Calculations on Zr₅S₄ (space group #87) with AM05 (remark: doubtful: it includes the strain energy of another functional's geometry) yield a heat of formation of -1.45 eV atom⁻¹.